First-principles data

MACE-MPA-0 (machine-learned potential) gives Lu2TaNbO8 [P2, No. 3] a G_VRH of 54.06 GPa, an E_Hill of 139.7 GPa, a highest Γ-point phonon frequency of the simulation cell of 777.4 cm^-1, a ΔE_mix vs. P2/c LuTaO4 and P2/c LuNbO4 of 3.765 meV per atom, a Poisson's ratio ν_H in the Hill approximation of 0.292 and a longitudinal acoustic velocity (polycrystalline average) of 4.627 km s⁻¹.

PET-OMat-S (machine-learned potential) gives ScInN2 [P3m1, No. 156] a G_VRH of 50.11 GPa, an E_Hill of 133.0 GPa, an elastic stiffness constant C11 of 211.4 GPa, an elastic stiffness constant C12 of 105.2 GPa, an elastic stiffness constant C13 of 90.92 GPa and an elastic stiffness constant C33 of 166.7 GPa.

PET-OMat-S+D3(BJ) (machine-learned potential) predicts that Hf2ZrS2Se4 [P3m1, No. 156] has a G_VRH of 28.00 GPa, an E_Hill of 68.36 GPa, an elastic stiffness constant C11 of 124.5 GPa, an elastic stiffness constant C12 of 29.25 GPa, an elastic stiffness constant C13 of 12.39 GPa and an elastic stiffness constant C33 of 50.57 GPa.

SevenNet-0 (machine-learned potential) predicts that GdYIn2O6 [Cm, No. 8] has a G_VRH of 26.83 GPa, an E_Hill of 74.47 GPa and a highest Γ-point phonon frequency of the simulation cell of 585.1 cm^-1.

MACE-MPA-0+D3(BJ) (machine-learned potential) predicts that Lu4S5O [C2] has a G_VRH of 29.70 GPa, an E_Hill of 80.11 GPa, a highest Γ-point phonon frequency of the simulation cell of 386.2 cm^-1, a ΔE_mix vs. R-3c Lu2S3 and R-3c Lu2O3 of 102.4 meV per atom, a Poisson's ratio ν_H in the Hill approximation of 0.348 and a longitudinal acoustic velocity (polycrystalline average) of 4.298 km s⁻¹.

PET-OMat-S (machine-learned potential) gives Ag2As2S3Se3 [Cm] a G_VRH of 4.42 GPa, an E_Hill of 12.21 GPa and a highest Γ-point phonon frequency of the simulation cell of 347.1 cm^-1.

GFN1-xTB (tight binding) gives Sn4Si3Ge5 [Cm] a G_VRH of 25.64 GPa, an E_Hill of 68.31 GPa, a highest Γ-point phonon frequency of the simulation cell of 359.0 cm^-1, a ΔE_mix vs. Cm SnSi2 and Cm SnGe2 of -72.10 meV per atom, a Poisson's ratio ν_H in the Hill approximation of 0.332 and a Vickers hardness (empirical model) of 3.872 GPa.

PET-OMat-S (machine-learned potential) gives ZrNb2Ga9 [C2/m] a G_VRH of 75.52 GPa, an E_Hill of 185.1 GPa and a highest Γ-point phonon frequency of the simulation cell of 266.9 cm^-1.